{"compound": "beta-Si3N4 (0001) surface, 6.0 NH2/nm² + 6.0 NH/nm²", "system": "reaction N-H* + SiI4 → N-SiI3* + HI (first ligand exchange), slab model with a 1.50 nm² lateral cell", "method": "r2SCAN+rVV10", "ZPE contribution to the surface reaction barrier Ea, referenced to the adsorbed reactant [eV]": 0.02, "zero-point vibrational contribution to the energy of the activated complex, relative to the separated reactants [eV]": 0.03, "ZPE contribution to the adsorption energy of the precursor state before reaction [eV]": 0.01, "ΔZPE of reaction (separated reactants → separated products) [eV]": -0.16}
{"compound": "Co(0001) with 4.8 I/nm² on the terrace", "system": "etch step *CoI + *I → CoI2(g) (the Co is an adatom, and takes I from the terrace), periodic surface cell, 0.84 nm² in area", "method": "r2SCAN+rVV10", "remark": "other bonds change too", "zero-point energy (ZPE) contribution to the barrier height, relative to the path's starting point [eV]": -0.01}
{"compound": "clean Si(001)-2x1", "system": "reaction C2H4(g) → C2H4* (addition to dangling bonds; one C atom bonds to each site) at neighbouring atoms of two dimers in one row (bare Ge and bare Ge), slab model with a 2.36 nm² lateral cell", "method": "r2SCAN+rVV10", "ZPE contribution to the surface reaction barrier Ea, referenced to the adsorbed reactant [eV]": -0.02, "zero-point vibrational contribution to the energy of the activated complex, relative to the separated reactants [eV]": 0.05, "ZPE contribution to the adsorption energy of the precursor state before reaction [eV]": 0.07}
{"compound": "H-terminated Si(001)-(2×1) with one subsurface C atom directly below the reaction site", "system": "reaction PH3(g) + H* → PH2* + H2(g) (exchange with a surface group; the two bonds swap partners) at a surface Si atom, slab model with a 2.36 nm² lateral cell", "method": "r2SCAN+rVV10", "ZPE contribution to the surface reaction barrier Ea, referenced to the adsorbed reactant [eV]": -0.09, "zero-point vibrational contribution to the energy of the activated complex, relative to the separated reactants [eV]": -0.05, "ZPE contribution to the adsorption energy of the precursor state before reaction [eV]": 0.04, "ΔZPE of reaction (separated reactants → separated products) [eV]": -0.11}
{"compound": "GaN (000-1) face covered with adsorbed hydrogen", "system": "reaction GaH(g) + H* → GaH2* (insertion in a surface bond) at a surface N atom, 0.75 ML H coverage, 1.05 nm² surface cell", "method": "r2SCAN+rVV10", "ZPE contribution to the surface reaction barrier Ea, referenced to the adsorbed reactant [eV]": -0.16, "zero-point vibrational contribution to the energy of the activated complex, relative to the separated reactants [eV]": -0.10, "ZPE contribution to the adsorption energy of the precursor state before reaction [eV]": 0.06, "ΔE_ZPE of the product state, referenced to the separated reactants [eV]": 0.00}
{"compound": "α-cristobalite SiO2(101) with 4.9 Q3 silanols (single Si-OH) per nm²", "system": "reaction O-Mg(C5H5)* + H2O + H2O → O-Mg(OH)* + CpH + H2O (co-reactant's ligand exchange; following O-H* + MgCp2 → O-Mg(C5H5)* + CpH; the grafted Mg is bonded to one O and one OH of the surface), slab model with a 1.63 nm² lateral cell", "method": "r2SCAN+rVV10", "ZPE contribution to the surface reaction barrier Ea, referenced to the adsorbed reactant [eV]": -0.12, "zero-point vibrational contribution to the energy of the activated complex, relative to the separated reactants [eV]": 0.08, "zero-point correction to the co-adsorption energy of both molecules before reaction [eV]": 0.20, "ΔZPE of reaction (separated reactants → separated products) [eV]": 0.03}
{"compound": "bare GaAs(110)", "system": "reaction SiH4(g) → SiH3* + H* (dissociative adsorption; SiH3 goes to the As atom and H to the Ga atom) at two top atoms that surface each other across a trough (bare Ga and bare As), slab model with a 1.35 nm² lateral cell", "method": "r2SCAN+rVV10", "ZPE contribution to the surface reaction barrier Ea, referenced to the adsorbed reactant [eV]": -0.01, "zero-point vibrational contribution to the energy of the activated complex, relative to the separated reactants [eV]": 0.03, "ZPE contribution to the adsorption energy of the precursor state before reaction [eV]": 0.04, "ΔE_ZPE of the product state, referenced to the separated reactants [eV]": 0.03}
{"compound": "bare Ge(100), with buckled dimers (p(2×2))", "system": "reaction MoO2Cl2 → MoO2Cl* + Cl* (dissociative adsorption), 1.28 nm² cell", "method": "r2SCAN+rVV10", "ZPE contribution to the surface reaction barrier Ea, referenced to the adsorbed reactant [eV]": -0.02, "zero-point vibrational contribution to the energy of the activated complex, relative to the separated reactants [eV]": 0.00, "ZPE contribution to the adsorption energy of the precursor state before reaction [eV]": 0.03, "ΔE_ZPE of the product state, referenced to the separated reactants [eV]": 0.01}
{"compound": "bare Si0.25Ge0.75(001)-2×1 surface", "system": "reaction Si2H6(g) → Si2H5* + H* (dissociative adsorption) at the two atoms of one dimer (bare Si and bare Si), slab model with a 2.51 nm² lateral cell", "method": "r2SCAN+rVV10", "remark": "one random arrangement of the alloy", "ZPE contribution to the surface reaction barrier Ea, referenced to the adsorbed reactant [eV]": -0.02, "zero-point vibrational contribution to the energy of the activated complex, relative to the separated reactants [eV]": 0.01, "ZPE contribution to the adsorption energy of the precursor state before reaction [eV]": 0.03, "ΔE_ZPE of the product state, referenced to the separated reactants [eV]": 0.03}
{"compound": "clean α-MoO3(010) surface", "system": "ligand transfer O* + BBr3 → O-BBr2* + Br*, which hands Br to a top Mo atom (originally bonded to 6 O), periodic surface cell, 1.29 nm² in area", "method": "r2SCAN+rVV10", "remark": "its electronic state is in doubt; the slab may be too thin", "zero-point energy contribution to the activation energy from the adsorbed state [eV]": -0.01, "zero-point energy contribution to the adsorption energy prior to reaction [eV]": 0.02}
{"compound": "hydroxylated HfO2 (monoclinic) (-111), 2.3 terminal + 2.3 bridging OH/nm^2", "system": "reaction O-Hf(NEtMe)3* → O-HfH(NEtMe)2* + MeN=CHMe (β-hydride elimination; following O-H* + Hf(NEtMe)4 → O-Hf(NEtMe)3* + HNEtMe; the grafted Hf is bonded to two O of the surface), slab model with a 1.31 nm² lateral cell", "method": "r2SCAN+rVV10", "ΔZPE‡ [eV]": -0.16, "zero-point correction to ΔE_rxn, to the separated products [eV]": -0.17}
{"compound": "Si(100)-2×1 with the dangling bond of every dimer atom saturated by one F", "system": "etch step F2(g) → F (on a further Si and a further Si) + F (on a further Si), with the surface's Si-Si parted (the first reaction of F2 near the C-Si back bond of (*Si)CF3; once the site has reacted with 2 F2; C in place of the reacting Si atom), simulation box with 1.18 nm² in-plane area", "method": "r2SCAN+rVV10", "remark": "the saddle may be that of another motion", "zero-point contribution to the activation barrier measured from the adsorbed reactant [eV]": -0.01, "zero-point energy difference, transition state minus isolated reactants [eV]": 0.02}
{"compound": "HfF4(100) carrying one additional HfF4 formula unit", "system": "ligand transfer F* + BCl3 → Cl* + BFCl2, which hands Cl to the added Hf atom (originally bonded to 6 F), periodic surface cell, 1.52 nm² in area", "method": "r2SCAN+rVV10", "zero-point energy contribution to the activation energy from the adsorbed state [eV]": -0.05, "zero-point contribution to the energy of the transition state above the separated reactants [eV]": 0.01, "zero-point energy contribution to the adsorption energy prior to reaction [eV]": 0.07, "ΔZPE of reaction (separated reactants → separated products) [eV]": 0.02}
{"compound": "hydroxylated α-Al2O3 substrate, (0001) face, bridging OH site density 15.3 nm⁻²", "system": "reaction O-H* + InMe3 → O-InMe2* + CH4 (first ligand exchange), slab model with a 1.37 nm² lateral cell", "method": "r2SCAN+rVV10", "ZPE contribution to the surface reaction barrier Ea, referenced to the adsorbed reactant [eV]": -0.14, "zero-point vibrational contribution to the energy of the activated complex, relative to the separated reactants [eV]": -0.08, "ZPE contribution to the adsorption energy of the precursor state before reaction [eV]": 0.07, "ΔZPE of reaction (separated reactants → separated products) [eV]": 0.00}
{"compound": "clean Cu(100) slab", "system": "etch step CH3F(g) → CH3 (on 2 Cu) + F (on 2 Cu) (CH3F breaking its C-F bond), periodic surface cell, 1.01 nm² in area", "method": "r2SCAN+rVV10", "zero-point energy contribution to the activation energy from the adsorbed state [eV]": -0.13, "zero-point contribution to the energy of the transition state above the separated reactants [eV]": -0.11, "zero-point energy contribution to the adsorption energy prior to reaction [eV]": 0.02, "zero-point contribution to the reaction energy, referenced to the separated reactants and taken to the product [eV]": -0.10}
{"compound": "clean Si(001)-(2×1) surface with Ge as the topmost atomic layer", "system": "reaction P (second layer) + Ge (top layer) → P (top layer) + Ge (second layer) (direct exchange between the top two layers; the two bonded atoms swap places directly, with no adatom or vacancy to help), slab model with a 2.36 nm² lateral cell", "method": "r2SCAN+rVV10", "ΔZPE‡ [eV]": -0.04, "zero-point correction to ΔE_rxn [eV]": 0.01}